According to r2SCAN+rVV10 on rev-vdW-DF2 geometries, an ordered monolayer of the carboxylic acid C8H8O2 (R-COOH → RCOO* + H*, R = benzyl, H* on a surface anion) on (1̄11) face of bare monoclinic ZrO₂ (areal density 4.51 nm⁻², 2-molecule supercell) (remark: not checked against measurements) has a SAM formation energy per molecule vs the unfunctionalized surface and gas-phase precursor (negative if exothermic) of -2.42 eV.
According to r2SCAN+rVV10 on rev-vdW-DF2 geometries, an ordered monolayer of the phosphonic acid C18H39O3P (R-PO(OH)2 → RPO3H* + ½ H2, R = octadecyl) on clean Co(0001) single-crystal surface (areal density 3.17 nm⁻², 1-molecule supercell) (remark: not checked against measurements) has a SAM formation energy per molecule vs the unfunctionalized surface and gas-phase precursor (negative if exothermic) of -3.25 eV and a φ (uncoated substrate) of 5.12 eV.
At the rev-vdW-DF2 level, an ordered monolayer of the carboxylic acid C9H18O2 (R-COOH → RCOO* + H*, R = octyl, H* on a surface anion) on clean rutile SnO₂(110) (areal density 3.11 nm⁻², 2-molecule supercell) (remark: not checked against measurements; sensitive to the slab's thickness) shows a SAM formation energy per molecule vs the unfunctionalized surface and gas-phase precursor (negative if exothermic) of -2.89 eV and a monolayer formation energy per unit area from the uncoated surface and the gas (negative if favourable) of -9.0 eV/nm².
At the BEEF-vdW on rev-vdW-DF2 geometries level, an ordered monolayer of the phosphonic acid C7H9O3P (R-PO(OH)2 → RPO3H* + H*, R = benzyl, H* on a surface anion) on (001) face of bare monoclinic HfO₂ (areal density 3.79 nm⁻², 2-molecule supercell) (remark: not checked against measurements; the surface may rebuild to a lower form; includes a rearrangement of the surface) shows a SAM formation energy per molecule vs the unfunctionalized surface and gas-phase precursor (negative if exothermic) of -2.80 eV.
According to optB88-vdW on rev-vdW-DF2 geometries, an ordered monolayer of the thiol C7H8S (R-SH → RS* + H*, R = benzyl, H* on a surface anion) on bare (101̄0)-oriented AlN surface (areal density 3.24 nm⁻², 1-molecule supercell) (remark: not checked against measurements) has a SAM formation energy per molecule vs the unfunctionalized surface and gas-phase precursor (negative if exothermic) of -3.57 eV.
At the BEEF-vdW on rev-vdW-DF2 geometries level, an ordered monolayer of the phosphonic acid C10H6F17O3P (R-PO(OH)2 → RPO3H* + H*, R = 1H,1H,2H,2H-perfluorodecyl, H* on a surface anion) on bare rutile GeO2(110) (3.74 molecules per nm², 2 per cell) (remark: not checked against measurements; sensitive to the slab's thickness; a proton has passed between the heads, so the equation gives their average form) shows a SAM formation energy per molecule vs the unfunctionalized surface and gas-phase precursor (negative if exothermic) of -2.68 eV.
According to r2SCAN+rVV10 on rev-vdW-DF2 geometries, an ordered monolayer of the carboxylic acid C13H26O2 (R-COOH → RCOO* + H*, R = dodecyl, H* on a surface anion) on pristine (0001) surface of hexagonal La₂O₃ (areal density 3.74 nm⁻², 2-molecule supercell) (remark: not checked against measurements; includes a rearrangement of the surface) has a SAM formation energy per molecule vs the unfunctionalized surface and gas-phase precursor (negative if exothermic) of -3.13 eV.
At the optB88-vdW on rev-vdW-DF2 geometries level, an ordered monolayer of the phosphonic acid C12H24F3O3P (R-PO(OH)2 → RPO3H* + ½ H2, R = 12,12,12-trifluorododecyl) on clean Al(111) single-crystal surface (areal density 4.84 nm⁻², 1-molecule supercell) (remark: not checked against measurements; a thicker slab binds a little more weakly) shows a SAM formation energy per molecule vs the unfunctionalized surface and gas-phase precursor (negative if exothermic) of -4.00 eV.
According to r2SCAN+rVV10 on rev-vdW-DF2 geometries, an ordered monolayer of the carboxylic acid C12H22O2 (R-COOH → RCOO* + ½ H2, R = undec-10-enyl) on clean Rh(111) single-crystal surface (areal density 5.36 nm⁻², 1-molecule supercell) (remark: not checked against measurements) has a SAM formation energy per molecule vs the unfunctionalized surface and gas-phase precursor (negative if exothermic) of -1.79 eV and a φ (uncoated substrate) of 5.25 eV.
According to optB88-vdW on rev-vdW-DF2 geometries, an ordered monolayer of the thiol C4H10S (R-SH → RS* + ½ H2, R = butyl) on clean Re(0001) single-crystal surface (areal density 5.08 nm⁻², 1-molecule supercell) (remark: not checked against measurements) has a SAM formation energy per molecule vs the unfunctionalized surface and gas-phase precursor (negative if exothermic) of -2.26 eV.
According to BEEF-vdW on rev-vdW-DF2 geometries, an ordered monolayer of the thiol C12H10S (R-SH → RS* + ½ H2, R = biphenyl-4-yl) on clean Ir(111) single-crystal surface (areal density 3.93 nm⁻², 2-molecule supercell) (remark: not checked against measurements; a thicker slab probably binds a little more strongly) has a SAM formation energy per molecule vs the unfunctionalized surface and gas-phase precursor (negative if exothermic) of -1.65 eV.
According to BEEF-vdW on rev-vdW-DF2 geometries, an ordered monolayer of the carboxylic acid C13H10O2 (R-COOH → RCOO* + ½ H2, R = biphenyl-4-yl) on clean Cu(100) single-crystal surface (areal density 3.94 nm⁻², 2-molecule supercell) (remark: not checked against measurements) has a SAM formation energy per molecule vs the unfunctionalized surface and gas-phase precursor (negative if exothermic) of -1.28 eV and a φ (uncoated substrate) of 4.74 eV.
According to BEEF-vdW on rev-vdW-DF2 geometries, an ordered monolayer of the sulfonic acid C6H6O3S (R-SO3H → RSO3* + H*, R = phenyl, H* on a surface anion) on clean rutile TiO₂(110) (areal density 2.61 nm⁻², 1-molecule supercell) (remark: not checked against measurements; sensitive to the slab's thickness) has a SAM formation energy per molecule vs the unfunctionalized surface and gas-phase precursor (negative if exothermic) of -1.91 eV.
According to rev-vdW-DF2, an ordered monolayer of the sulfonic acid C8H18O3S (R-SO3H → RSO3* + ½ H2, R = octyl) on bare RuAl(110) (3.99 molecules per nm², 1 per cell) (remark: not checked against measurements; r2SCAN+rVV10's magnetism here may be an artefact) has a SAM formation energy per molecule vs the unfunctionalized surface and gas-phase precursor (negative if exothermic) of -2.22 eV, a monolayer formation energy per unit area from the uncoated surface and the gas (negative if favourable) of -8.8 eV/nm² and a φ (uncoated substrate) of 4.96 eV.
According to BEEF-vdW on rev-vdW-DF2 geometries, an ordered monolayer of the phosphonic acid C7H9O3P (R-PO(OH)2 → RPO3H* + ½ H2, R = benzyl) on clean W(110) single-crystal surface (areal density 4.04 nm⁻², 2-molecule supercell) (remark: not checked against measurements) has a SAM formation energy per molecule vs the unfunctionalized surface and gas-phase precursor (negative if exothermic) of -2.40 eV and a φ (uncoated substrate) of 5.07 eV.
According to optB88-vdW on rev-vdW-DF2 geometries, an ordered monolayer of the alcohol C8H18O (R-OH → RO* + ½ H2, R = octyl) on clean Pt(111) single-crystal surface (areal density 3.75 nm⁻², 1-molecule supercell) (remark: not checked against measurements) has a SAM formation energy per molecule vs the unfunctionalized surface and gas-phase precursor (negative if exothermic) of -0.57 eV.
According to BEEF-vdW on rev-vdW-DF2 geometries, an ordered monolayer of the phosphonic acid C11H25O4P (R-PO(OH)2 → RPO3H* + ½ H2, R = 11-hydroxyundecyl) on clean Ag(111) single-crystal surface (areal density 4.63 nm⁻², 1-molecule supercell) (remark: not checked against measurements) has a SAM formation energy per molecule vs the unfunctionalized surface and gas-phase precursor (negative if exothermic) of -1.32 eV and a φ (uncoated substrate) of 4.65 eV.
At the BEEF-vdW on rev-vdW-DF2 geometries level, an ordered monolayer of the phosphonic acid C11H23O3P (R-PO(OH)2 → RPO3H* + ½ H2, R = undec-10-enyl) on bare (100)-oriented TiN surface (areal density 3.2 nm⁻², 2-molecule supercell) (remark: not checked against measurements) shows a SAM formation energy per molecule vs the unfunctionalized surface and gas-phase precursor (negative if exothermic) of -3.25 eV and a φ (uncoated substrate) of 3.14 eV.
According to optB88-vdW on rev-vdW-DF2 geometries, an ordered monolayer of the amine C12H27N (R-NH2 → RNH2*, R = dodecyl) on bare (100)-oriented ZrN surface (areal density 3.18 nm⁻², 1-molecule supercell) (remark: not checked against measurements) has a SAM formation energy per molecule vs the unfunctionalized surface and gas-phase precursor (negative if exothermic) of -2.38 eV.
At the BEEF-vdW on rev-vdW-DF2 geometries level, an ordered monolayer of the carboxylic acid C5H10O2 (R-COOH → RCOO* + ½ H2, R = butyl) on bare TiC(100) (5.36 molecules per nm², 1 per cell) (remark: not checked against measurements) shows a SAM formation energy per molecule vs the unfunctionalized surface and gas-phase precursor (negative if exothermic) of -0.89 eV and a φ (uncoated substrate) of 4.64 eV.
According to BEEF-vdW on rev-vdW-DF2 geometries, an ordered monolayer of the amine C18H39N (R-NH2 → RNH2*, R = octadecyl) on bare α-Al₂O₃(11̄02) slab (areal density 4.11 nm⁻², 1-molecule supercell) (remark: not checked against measurements) has a SAM formation energy per molecule vs the unfunctionalized surface and gas-phase precursor (negative if exothermic) of -2.41 eV.
At the r2SCAN+rVV10 on rev-vdW-DF2 geometries level, an ordered monolayer of the aminosilane C14H16F17NSi (O-H* + R-SiMe2(NMe2) → O-SiMe2R* + HNMe2, R = 1H,1H,2H,2H-perfluorodecyl) on Si(111), with one OH on each top Si atom (areal density 3.13 nm⁻², 2-molecule supercell) (remark: not checked against measurements) shows a SAM formation energy per molecule vs the unfunctionalized surface and gas-phase precursor (negative if exothermic) of -1.18 eV.
At the BEEF-vdW on rev-vdW-DF2 geometries level, an ordered monolayer of the alkyne C8H6 (R-C≡CH → RCC* + ½ H2, R = phenyl) on bare Ta(110) (4.35 molecules per nm², 2 per cell) (remark: not checked against measurements) shows a SAM formation energy per molecule vs the unfunctionalized surface and gas-phase precursor (negative if exothermic) of -3.76 eV and a φ (uncoated substrate) of 5.00 eV.
At the r2SCAN+rVV10 on rev-vdW-DF2 geometries level, an ordered monolayer of the sulfonic acid C18H38O3S (R-SO3H → RSO3* + ½ H2, R = octadecyl) on bare (110)-oriented NiAl surface (areal density 4.33 nm⁻², 1-molecule supercell) (remark: not checked against measurements) shows a SAM formation energy per molecule vs the unfunctionalized surface and gas-phase precursor (negative if exothermic) of -3.28 eV and a φ (uncoated substrate) of 4.90 eV.
According to r2SCAN+rVV10 on rev-vdW-DF2 geometries, an ordered monolayer of the phosphonic acid C4H11O3P (R-PO(OH)2 → RPO3H* + ½ H2, R = butyl) on clean Ru(101̄0) single-crystal surface (areal density 3.49 nm⁻², 2-molecule supercell) (remark: not checked against measurements) has a SAM formation energy per molecule vs the unfunctionalized surface and gas-phase precursor (negative if exothermic) of -2.80 eV and a φ (uncoated substrate) of 4.83 eV.
At the r2SCAN+rVV10 on rev-vdW-DF2 geometries level, an ordered monolayer of the phosphonic acid C6H7O3P (R-PO(OH)2 → RPO3* + H2, R = phenyl) on clean Au(111) single-crystal surface (areal density 3.92 nm⁻², 2-molecule supercell) (remark: not checked against measurements; without the herringbone reconstruction) shows a SAM formation energy per molecule vs the unfunctionalized surface and gas-phase precursor (negative if exothermic) of 0.79 eV and a φ (uncoated substrate) of 5.30 eV.
At the r2SCAN+rVV10 on rev-vdW-DF2 geometries level, an ordered monolayer of the alcohol C4H10O (R-OH → RO* + H*, R = butyl, H* on a surface anion) on bare (101̄0)-oriented GaN surface (areal density 2.43 nm⁻², 2-molecule supercell) (remark: not checked against measurements) shows a SAM formation energy per molecule vs the unfunctionalized surface and gas-phase precursor (negative if exothermic) of -2.88 eV.
According to optB88-vdW on rev-vdW-DF2 geometries, an ordered monolayer of the amine C12H27N (R-NH2 → RNH2*, R = dodecyl) on clean Nb(110) single-crystal surface (areal density 4.34 nm⁻², 1-molecule supercell) (remark: not checked against measurements) has a SAM formation energy per molecule vs the unfunctionalized surface and gas-phase precursor (negative if exothermic) of -2.24 eV.
According to BEEF-vdW on rev-vdW-DF2 geometries, an ordered monolayer of the sulfonic acid C6H6O3S (R-SO3H → RSO3* + H*, R = phenyl, H* on a surface anion) on bare β-Ga2O3(010) (2.91 molecules per nm², 2 per cell) (remark: not checked against measurements; the uncoated surface has a lower, rebuilt form) has a SAM formation energy per molecule vs the unfunctionalized surface and gas-phase precursor (negative if exothermic) of -2.68 eV.
According to BEEF-vdW on rev-vdW-DF2 geometries, an ordered monolayer of the phosphonic acid C12H27O3P (R-PO(OH)2 → RPO3H* + ½ H2, R = dodecyl) on clean Pd(111) single-crystal surface (areal density 4.36 nm⁻², 2-molecule supercell) (remark: not checked against measurements; r2SCAN+rVV10's magnetism here may be an artefact; without spin, though the layer may be magnetic) has a SAM formation energy per molecule vs the unfunctionalized surface and gas-phase precursor (negative if exothermic) of -1.06 eV.
At the BEEF-vdW on rev-vdW-DF2 geometries level, an ordered monolayer of the alcohol C4H10O (R-OH → RO* + H*, R = butyl, H* on a surface anion) on bare tetragonal SrTiO3(001), TiO2-ended (areal density 3.3 nm⁻², 1-molecule supercell) (remark: not checked against measurements) shows a SAM formation energy per molecule vs the unfunctionalized surface and gas-phase precursor (negative if exothermic) of -1.40 eV.
At the optB88-vdW on rev-vdW-DF2 geometries level, an ordered monolayer of the carboxylic acid C5H10O2 (R-COOH → RCOO* + ½ H2, R = butyl) on clean Ti(0001) single-crystal surface (areal density 3.85 nm⁻², 2-molecule supercell) (remark: not checked against measurements; r2SCAN+rVV10's magnetism here may be an artefact; a carboxylate has bent over, and binds through its carbon too; without spin, though the layer may be magnetic) shows a SAM formation energy per molecule vs the unfunctionalized surface and gas-phase precursor (negative if exothermic) of -5.41 eV.